* K3H2F in Immm, at 1.5 GPa: r²SCAN (remark: without LO-TO splitting) ω_max(Γ) 759 cm⁻¹
* FrAlS2 in C2/c: MS1 hole effective mass (harmonic mean over directions) 2.220 m_0
* CsGaCdBr6 in P312, keeping the CsScCdBr6 lattice: HSE (remark: without LO-TO splitting) ω_max(Γ) 192 cm⁻¹
* Ag2HgGeSe4 in I-42m: AM05 volume per atom 22 Å³ per atom